When the (110) surface of Ru2NbAl (Fm-3m) (ending in Ru2NbAl over Ru2NbAl) is calculated with DFT-r2SCAN, the work function is 4.5 eV. We ran DFT-r2SCAN on the neutral oxygen vacancy (VO) in La6BiO12 (No. 148) (18f position, fractional coordinates 0.04, 0.23, 0.4, oxygen-rich environment) and found that its unrelaxed formation energy is 1.36 eV. We ran DFT-r2SCAN on an arsenic–silicon defect pair (As_Si–Si_i) in c-silicon (remark: As_Si–Si_i(0) has rearranged away from the named sites) and found that its transition level above valence band (+1/0) is 0.15 eV. We ran DFT-HSE06 on Ge5Si11 (010) (No. 1) (terminated by Ge over Si and Ge, from the bulk band edges) and found that its ionization energy is 5.1 eV. When indium replacing cadmium (InCd) in CdGaSbS (No. 160) (at the allowed chemical potentials that minimize its formation energy) is calculated with r2SCAN+rVV10 with HSE06 band edges (remark: further charges may be stable), the formation energy with Fermi level at valence band top (charge +1) is 0.06 eV and the formation energy with Fermi level at valence band top (charge -1) is 1.84 eV. We ran DFT-r2SCAN on SnP2N4 (110) (No. 35) (terminated by half a layer of Sn2N4 over 2 P, from the bulk band edges) and found that its ionization energy is 5.9 eV. We ran DFT-r2SCAN on the (11-1) surface of Cu2MgSiTeSe3 (Cm) (ending in half a plane of Mg over Se, from the bulk band edges) and found that its electron affinity is 3.9 eV. When Sr3Ga3SbSi2O14 (10-10) (No. 150) (terminated by O over Sr) is calculated with DFT-r2SCAN, the surface energy is 1.1 J/m2. When the (110) surface of Co4N (Pm-3m) (ending in Co2N over 2 Co and, on the other side, ending in 2 Co over Co2N) is calculated with DFT-r2SCAN, the mean surface energy is 2.10 J/m² and the mean tensile surface stress averaged over directions is 1.8 N/m. We ran DFT-r2SCAN on hexagonal perovskite Ba5Nb4O15 (01-11) (terminated by Ba over O, from the bulk band edges) and found that its electron affinity is 1.7 eV. We ran DFT-HSE06 on hydrogen diffusing interstitially in boron nitride (No. 216) (zinc-blende, charge state -1) and found that its migration barrier (in all three dimensions) is 1.37 eV. We ran DD-RSH-CAM on nitrogen replacing sulfur (NS) in La3AgSiS7 (No. 173) (direct coordinates 0.12 0.59 0.77, Wyckoff symbol 6c) and found that its transition level above valence band (+1/-1) is 1.21 eV and its transition level below conduction band (+1/-1) is 1.88 eV. We ran r2SCAN with HSE06 band edges on the oxygen vacancy (VO) in barium metaniobate (No. 55) (Wyckoff site 4g, x = 0.09, y = 0.35, z = 0, growth conditions minimizing the defect's E_form) (remark: further charges may be stable) and found that its formation energy with Fermi level at valence band top (charge +2) is -5.28 eV. When Ti2VC2 (No. 12) is calculated with DFT-r2SCAN, the net magnetic moment is 0.0 μB/atom. When Ti3C2N (No. 71) is calculated with DFT-r2SCAN, the nearest neighbours (Ti–C) is 2.14 Å and the nearest neighbours (Ti–N) is 2.15 Å. We ran DD-RSH-CAM on the silicon vacancy (VSi) in Ca2Mg2GeSi (No. 99) (remark: further charges may be stable) and found that its transition level above valence band (+2/+1) is 0.34 eV, its transition level below conduction band (+2/+1) is 0.04 eV, its transition level above valence band (+1/0) is 0.38 eV and its transition level below conduction band (+1/0) is 0.01 eV. When BiFeOTe2 (010) (No. 1) (terminated by O over 2 Bi and, on the other side, terminated by Te over Te and 2 Fe) is calculated with DFT-r2SCAN, the mean surface energy is 0.37 J/m² and the mean tensile surface stress averaged over directions is 0.5 N/m. We ran r2SCAN with HSE06 band edges on interstitial Ti in ZnTiF6 (R-3) (remark: further charges may be stable) and found that its unpaired electrons (charge +4) is 0.00, its unpaired electrons (charge +3) is 1, its unpaired electrons (charge +2) is 2 and its unpaired electrons (charge 0) is 2. When aluminum replacing silicon (AlSi) in Cu2CdSiTeSe3 (No. 8) is calculated with r2SCAN with HSE06 band edges, the transition level above valence band (0/-1) is 0.11 eV and the transition level below conduction band (0/-1) is 1.27 eV. When Ti6O (2-1-11) (No. 162) (terminated by 3 Ti over O) is calculated with DFT-r2SCAN, the tensile surface stress averaged over directions is 1.7 N/m. We ran DFT-r2SCAN on the (110) surface of Zr2Cr3Mn (C2/m) (ending in half a plane of Cr over Zr) and found that its outer atoms move out from slab middle (Cr) is -0.01 Å. When an yttrium–hydrogen defect pair (Y_Ca–H_i) in cubic calcium fluoride is calculated with DFT-r2SCAN (remark: the host may rearrange around Y_Ca–H_i(-1); the host may rearrange around Y_Ca–H_i(-2)), the transition level above valence band (-1/-2) is 8.30 eV. We ran DFT-HSE06 on In2V2O7 (110) (No. 8) (terminated by O over O and V, from the bulk band edges) and found that its electron affinity is 5.0 eV. We ran r2SCAN with HSE06 band edges on silicon replacing gallium (SiGa) in zinc-blende gallium nitride (No. 216) (at the allowed chemical potentials that minimize its formation energy) and found that its formation energy with Fermi level in mid gap is -0.54 eV.